trigonal NiPt2Rh [P3m1, No. 156], keeping the CoPt2Ni lattice
functional: DFT (LDA)
net magnetization: 0.39 μB/atom

orthorhombic Ni3Mn3Ge2 [Amm2, No. 38]
functional: vdW-DF-cx
average DOS within approximately ±0.2 eV of the Fermi level: 1.000 states/eV per atom
spin polarization ratio near the Fermi energy: -9.20 %
largest local magnetic moment (spin contribution): 2.124 μ_B

γ-Si3N4 [Fd-3m], +3.6% shear strain between [001] and [110]
functional: AM05
E_strained − E_unstrained: 11.28 meV/atom
shear stress component: 12.02 GPa

Ga4P2AsSb [P1], on the lattice of In4P2AsSb
functional: DFT-PBEsol
remark: without LO-TO splitting
maximum zone-center phonon frequency (no LO-TO splitting): 270 cm⁻¹